With HSE06 on r²SCAN geometries, we obtain for an In atom (bonded to 6 O; 3.60 Å from the defect) at interstitial H (charge +1; as a hydroxyl; nearest metals In at 2.5 Å, In at 2.7 Å, In at 2.7 Å, Zn at 2.7 Å and Ga at 2.7 Å) in a-InGaZnO$_{4}$ model prepared by cooling at 3 K/ps (remark: such values missed their lab check, which had only other elements; a learned potential made the glass) an indium-115 quadrupolar coupling C_Q of 190 MHz.